## TaRuCu4 in F-43m
DFT (PBEsol) results
ν_H: 0.330
polycrystalline longitudinal sound velocity: 5.345 km s⁻¹
S-wave velocity of the polycrystalline material: 2.694 km s⁻¹
Debye temperature from elastic constants: 388.6 K

## Mg3ZrAu4 in Im-3m
DFT (PBEsol) results
ν_H: 0.343
polycrystalline longitudinal sound velocity: 3.808 km s⁻¹
S-wave velocity of the polycrystalline material: 1.863 km s⁻¹
Debye temperature from elastic constants: 237.7 K

## B1 BaO
PET-OMAD-S (machine-learned potential) results
ν_H: 0.277
polycrystalline longitudinal sound velocity: 4.503 km s⁻¹
S-wave velocity of the polycrystalline material: 2.502 km s⁻¹
Debye temperature from elastic constants: 301.1 K
experiment: Poisson's ratio 0.297 (rock salt, 298 K, adiabatic, Hill average of single-crystal constants, ultrasonic pulse), longitudinal speed of sound 4.528 km/s (rock salt, 296 K, adiabatic, Hill average of single-crystal constants, ultrasonic pulse), transverse speed of sound 2.43 km/s (rock salt, 298 K, adiabatic, Hill average of single-crystal constants, ultrasonic pulse), Debye temperature 291.6 K (rock salt, 298 K, from elastic constants, Hill average of single-crystal constants)

## NbOsAs in F-43m
GAM results
ν_H: 0.330
polycrystalline longitudinal sound velocity: 4.965 km s⁻¹
S-wave velocity of the polycrystalline material: 2.504 km s⁻¹
Debye temperature from elastic constants: 320.4 K

## SrYAl4 in F-43m
DFT (PBEsol) results
ν_H: 0.198
polycrystalline longitudinal sound velocity: 6.017 km s⁻¹
S-wave velocity of the polycrystalline material: 3.693 km s⁻¹
Debye temperature from elastic constants: 438.6 K

## AlAsO4 in F-43m
BLYP results
ν_H: 0.359
polycrystalline longitudinal sound velocity: 7.995 km s⁻¹
S-wave velocity of the polycrystalline material: 3.752 km s⁻¹
Debye temperature from elastic constants: 456.5 K

## Ta3Pd in Pm-3n
hybrid DFT (HSE06) results
ν_H: 0.305
polycrystalline longitudinal sound velocity: 4.759 km s⁻¹
S-wave velocity of the polycrystalline material: 2.521 km s⁻¹
Debye temperature from elastic constants: 324.9 K

## V2Mo in Fmmm
DFT (PBEsol) results
ν_H: 0.352
polycrystalline longitudinal sound velocity: 6.362 km s⁻¹
S-wave velocity of the polycrystalline material: 3.042 km s⁻¹
Debye temperature from elastic constants: 425.3 K

## TiPtCu4 in F-43m
DFT (PBEsol) results
ν_H: 0.323
polycrystalline longitudinal sound velocity: 5.194 km s⁻¹
S-wave velocity of the polycrystalline material: 2.658 km s⁻¹
Debye temperature from elastic constants: 382.2 K

## ScHfZr2 in Cmmm
DFT (PBEsol) results
ν_H: 0.305
polycrystalline longitudinal sound velocity: 4.308 km s⁻¹
S-wave velocity of the polycrystalline material: 2.280 km s⁻¹
Debye temperature from elastic constants: 270.3 K

## CsCl-type RuSi in Pm-3m
DFT (PBEsol) results
ν_H: 0.306
polycrystalline longitudinal sound velocity: 7.157 km s⁻¹
S-wave velocity of the polycrystalline material: 3.784 km s⁻¹
Debye temperature from elastic constants: 545.2 K

## Ti6ZnSi in Pm-3
HSEsol results
ν_H: 0.265
polycrystalline longitudinal sound velocity: 6.821 km s⁻¹
S-wave velocity of the polycrystalline material: 3.855 km s⁻¹
Debye temperature from elastic constants: 514.0 K

## La3CoSn in Pm-3m
hybrid DFT (HSE06) results
ν_H: 0.273
polycrystalline longitudinal sound velocity: 3.663 km s⁻¹
S-wave velocity of the polycrystalline material: 2.046 km s⁻¹
Debye temperature from elastic constants: 219.7 K

## rock-salt ZrC in Fm-3m
DFT (r2SCAN) results
ν_H: 0.200
polycrystalline longitudinal sound velocity: 8.395 km s⁻¹
S-wave velocity of the polycrystalline material: 5.142 km s⁻¹
Debye temperature from elastic constants: 717.2 K
experiment: Poisson's ratio 0.2 (single crystal, 298 K), longitudinal speed of sound 8.24 km/s (298 K), Debye temperature 587 K (diffraction)

## MgSiF6 in Fm-3m
N12 results
ν_H: 0.264
polycrystalline longitudinal sound velocity: 7.569 km s⁻¹
S-wave velocity of the polycrystalline material: 4.285 km s⁻¹
Debye temperature from elastic constants: 619.8 K

## K3SbTe4 in I-43m
DFT (PBEsol) results
ν_H: 0.362
polycrystalline longitudinal sound velocity: 2.092 km s⁻¹
S-wave velocity of the polycrystalline material: 0.972 km s⁻¹
Debye temperature from elastic constants: 97.71 K

## pyrite-type RuS2, at p = 6 GPa
DFT (r2SCAN) results
ν_H: 0.228
polycrystalline longitudinal sound velocity: 7.938 km s⁻¹
S-wave velocity of the polycrystalline material: 4.712 km s⁻¹
Debye temperature from elastic constants: 638.1 K

## MgSc3C in Pm-3m
DFT (PBEsol) results
ν_H: 0.267
polycrystalline longitudinal sound velocity: 7.202 km s⁻¹
S-wave velocity of the polycrystalline material: 4.064 km s⁻¹
Debye temperature from elastic constants: 503.2 K

## Rb3AlH6 in Fm-3m
DFT (PBEsol) results
ν_H: 0.319
polycrystalline longitudinal sound velocity: 3.480 km s⁻¹
S-wave velocity of the polycrystalline material: 1.793 km s⁻¹
Debye temperature from elastic constants: 234.0 K

## Pb3SnO in Pm-3m
DFT (PBEsol) results
ν_H: 0.340
polycrystalline longitudinal sound velocity: 3.026 km s⁻¹
S-wave velocity of the polycrystalline material: 1.490 km s⁻¹
Debye temperature from elastic constants: 170.6 K

## MgZrNi4 in F-43m
DFT (PBEsol) results
ν_H: 0.296
polycrystalline longitudinal sound velocity: 6.072 km s⁻¹
S-wave velocity of the polycrystalline material: 3.267 km s⁻¹
Debye temperature from elastic constants: 462.3 K

## TaV2Pd9 in P-3m1
DFT (PBEsol) results
ν_H: 0.298
polycrystalline longitudinal sound velocity: 5.421 km s⁻¹
S-wave velocity of the polycrystalline material: 2.906 km s⁻¹
Debye temperature from elastic constants: 396.4 K

## CuPbSb in P213
MACE-MPA-0 (machine-learned potential) results
ν_H: 0.436
polycrystalline longitudinal sound velocity: 2.637 km s⁻¹
S-wave velocity of the polycrystalline material: 0.889 km s⁻¹
Debye temperature from elastic constants: 103.5 K

## ZrFe5 in F-43m
EAM (force field) results
ν_H: 0.311
polycrystalline longitudinal sound velocity: 6.308 km s⁻¹
S-wave velocity of the polycrystalline material: 3.302 km s⁻¹
Debye temperature from elastic constants: 471.6 K